Calculated properties

| formula | case | method | remark | result |
|---|---|---|---|---|
| uncovered (111) face of rhodium | C atom (bonded to O and Co, and to Rh of the surface; one of 2 alike) of intact adsorbed dicobalt hexacarbonyl tert-butylacetylene, surface coverage 1.01 nm⁻² | RPBE ΔSCF on r2SCAN+rVV10 geometries | not checked against measurements; at best metastable, as a reacted form is lower | core-level C 1s binding-energy shift (relative to C bonded to O and Co in gaseous CCTBA, after adding the adsorbate-free surface's work function) -2.40 eV |
| CCHCH(O)CCC* fragmentation step giving CCCCHO* + CHC* on an Ru(10-11) slab | - | optB88-vdW//rev-vdW-DF2 | not checked against measurements | reaction energy (each species adsorbed separately) -0.64 eV |
| cyclo[CH(SiCl2)CHCHCHCH] adsorbed on Co/Si-terminated CoSi(100) | - | rev-vdW-DF2 | - | shortest bond from adsorbate Si to surface Co 2.21 Å; shortest bond from adsorbate C to surface Co 2.07 Å; shortest bond from adsorbate C to surface Si 1.98 Å; longest Cl-Si bond length within the adsorbate 2.13 Å; Si-C bond length within the adsorbate 1.93 Å; longest C-C bond length within the adsorbate 1.54 Å |
| aluminum arsenide | V_As defect, defect charge of +1 | r²SCAN | such values missed their lab check | initial-state As 3d binding-energy shift from the perfect crystal (mean over 12 atoms 4.0 Å from the defect's centre) 0.38 eV |
| aminated monoclinic HfO2(001), with 3.8 bridging NH2 and 3.8 bridging OH per nm², after adsorbing 7.6 HCl per nm² | reaction HCl(g) → HCl(surface, split or whole), 1.05 nm² cell | RPBE//r2SCAN+rVV10 | not checked against measurements; a rebuilt layer, which a real surface needn't reach; the starting surface has a lower form | mean reaction energy (from zero up to this coverage) -0.82 eV; mean reaction energy (from 5.7 per nm² up to this coverage) -0.99 eV |
| decomposition of adsorbed CH2C(CH)CH to adsorbed CHC(CH)CH and adsorbed H on the silicon-terminated (10-11) face of hexagonal MoSi2 | - | rev-vdW-DF2 | this method missed its lab check; a much lower path may exist | activation barrier from the adsorbed reactant 1.00 eV |
| gaseous WCl2Br | name: bromodichlorotungsten | r2SCAN-D4//ωB97X-D3(BJ) | not checked against measurements; a ground state's spin is unsure | adiabatic ionization energy 7.97 eV |
| amorphous In-Ga-Zn-O (In:Ga:Zn = 2:2:1) | Zn atom (bonded to 3 O; to 4 O without the defect; 3.48 Å from the defect) at interstitial H (charge -1; as a hydroxyl; nearest metals In at 2.5 Å, Zn at 2.5 Å, In at 2.9 Å, Zn at 3.0 Å and In at 3.2 Å) | r²SCAN | such values missed their lab check; a learned potential made the glass; metals trap two of the electrons, and in HSE06 such forms are almost never as stable as charge +1; includes a lasting rearrangement of the glass | quadrupole coupling C_Q of ⁶⁷Zn 23.8 MHz; field-gradient asymmetry η 0.38 |